DFT results

HSE run on V_As–F complex near the Al2O3/cation-terminated In0.5Ga0.5As(001) interface, 4.9 Å below interface 1 on the In0.5Ga0.5As side, top Al2O3/cation-terminated In0.5Ga0.5As(001) interface (remark: one site in one model; one charge is only metastable; includes a wider rearrangement of the stack; this method missed its lab check) finished: transition level above valence band of In0.5Ga0.5As (+2/+1) = 0.70 eV